compound	space group	functional	energy separation ΔE to the next valence band [eV]
C₇H₉NO₂S	P1, triclinic	r²SCAN+rVV10	0.05
C₁₁H₁₁ClN₄O₂	Cc, monoclinic	r²SCAN+rVV10	0.00
Br5 Cs2 In1	I4mm, tetragonal	r²SCAN+rVV10	0.02
O7 P2 Si1	P6₃/m, hexagonal	DFT-r2SCAN	0.00